DFT results

When an O atom (bonded to 2 Ga and 1 Zn; 3.92 Å from the defect) at an O vacancy holding one H (charge +1; as H on metal; the missing O was bonded to 2 In and 1 Zn; nearest metals Zn at 2.1 Å, In at 2.1 Å, In at 2.1 Å, Ga at 3.0 Å and Zn at 3.5 Å) in InGaZnO4 (amorphous, quench rate = 3 K/ps) is calculated with r²SCAN (remark: not checked against measurements; a learned potential made the glass; without the cell's charged background, about 0.2 eV higher per unit of positive charge; with the core hole its sign may differ), the initial-state chemical shift of the O 1s binding energy from its mean in the defect-free film is -0.20 eV and the change in the atom's initial-state O 1s binding energy on introducing the defect is 0.14 eV.